TaNbS2Se2 (P-6m2) was studied in PBE+D3(BJ), where its formation enthalpy equals -0.99 eV atom⁻¹.
Within GGA-PBEsol, PbAl2HfO6 (I-42m) is found to have a formation enthalpy of -2.69 eV atom⁻¹.
Within GGA-PBEsol, α-NaS is found to have a formation enthalpy of -0.84 eV atom⁻¹. Measurements on NaS (P-62m) find a formation enthalpy of -397 kJ/mol for Na2S2 (298 K).
Within GGA-PBE, tetragonal Bi2ScAlO6 (P4/mmm) is found to have a formation enthalpy of -2.01 eV atom⁻¹.
Mg3Hg3Se2Te4 (P3m1) was studied in PBE+D3(BJ) (remark: doubtful: it includes the strain energy of another functional's geometry), where its formation enthalpy equals -0.50 eV atom⁻¹.
Within WC, tetragonal LaZn2AlAs (P4/nmm) is found to have a formation enthalpy of -0.45 eV atom⁻¹.
rhombohedral BeSnCTe (R3m) was studied in rev-vdW-DF2, where its formation enthalpy equals 0.63 eV atom⁻¹.
orthorhombic NaFeSe2 (C2221) was studied in LDA (remark: doubtful: it includes the strain energy of another functional's geometry), where its formation enthalpy equals -0.46 eV atom⁻¹.
Within PET-OMat-S (machine-learned potential), tetragonal KLaHf2Se6 (P4/mmm) is found to have a formation enthalpy of -1.35 eV atom⁻¹.
rhombohedral Y2Sc2AlN5 (R-3m) was studied in MACE-MPA-0+D3(BJ) (machine-learned potential), where its formation enthalpy equals -1.77 eV atom⁻¹.
Within LDA, tetragonal Li3Cr2Zn3 (P4mm) (remark: doubtful: it includes the strain energy of another functional's geometry) is found to have a formation enthalpy of 0.39 eV atom⁻¹.
trigonal Mg3Zn3S5Se (P3m1) was studied in GGA-PBEsol, where its formation enthalpy equals -0.97 eV atom⁻¹.
hexagonal Hf2ZrMoN4 (P-6m2) (P-6m2 ordered phase, 14% dissimilar pairs) was studied in LDA (remark: doubtful: it includes the strain energy of another functional's geometry), where its formation enthalpy equals -1.51 eV atom⁻¹.
Within PET-OMAD-S (machine-learned potential), rhombohedral Ga7Sb4As3 (R3m) is found to have a formation enthalpy of -0.18 eV atom⁻¹.
Within rev-vdW-DF2, orthorhombic SnSi3C4 (Pmm2) is found to have a formation enthalpy of 0.71 eV atom⁻¹.
Within r²SCAN, rhombohedral Ru4Ge3Sn (R3) (remark: doubtful: it includes the strain energy of another functional's geometry) is found to have a formation enthalpy of -0.18 eV atom⁻¹.
Within LDA, monoclinic SnMoS4 (Cm) is found to have a formation enthalpy of -0.48 eV atom⁻¹.
Within PET-OMat-S (machine-learned potential), hexagonal NbSSe (P-6m2) (P-6m2 ordered phase, 5% dissimilar pairs) (remark: doubtful: it includes the strain energy of another functional's geometry) is found to have a formation enthalpy of -0.90 eV atom⁻¹.
hexagonal PbMnS3 (P63mc) was studied in GGA-PBEsol (remark: doubtful: it includes the strain energy of another functional's geometry), where its formation enthalpy equals -0.41 eV atom⁻¹.
Within GGA-PBEsol, monoclinic SbNb2AsO10 (Pm) (remark: doubtful: it includes the strain energy of another functional's geometry) is found to have a formation enthalpy of -1.74 eV atom⁻¹.
tetragonal Cs3MgCl5 (I4/mcm) was studied in GGA-PBE, where its formation enthalpy equals -2.00 eV atom⁻¹.
rhombohedral Y4TiMn3O14 (R-3m) was studied in PBE+U, where its formation enthalpy equals -3.12 eV atom⁻¹.
Within LDA, Al3B3N4As2 (Cm) is found to have a formation enthalpy of -0.52 eV atom⁻¹.
cubic Ti2C was studied in GGA-PBE, where its formation enthalpy equals -0.71 eV atom⁻¹.